formula & case & method & remark & log₁₀ of the reaction probability per gas-surface collision at 300 °C, without blocking by the layer \\
\hline
C2H2(ad) → 2 CH(ad) on Rh(111) (CHC precoverage: 3.0 nm⁻²) & 1.01 nm² of surface per periodic cell & harmonic transition-state theory on rev-vdW-DF2 & this method missed its lab check on clean surfaces' barriers; any barrier to entering the layer is left out & 0.0 \\
reaction RuCp2* → Ru(cyclo[CCHCHCHCH])(Cp)* + H* on Ru(0001) precovered with 7.5 H per nm² & 1.59 nm² of surface per periodic cell & harmonic transition-state theory on r²SCAN+rVV10//rev-vdW-DF2 & the same calculation in rev-vdW-DF2 missed its lab check on clean surfaces' barriers; any barrier to entering the layer is left out; may be too fast, as any rise to the separated fragments isn't counted & 0.0 \\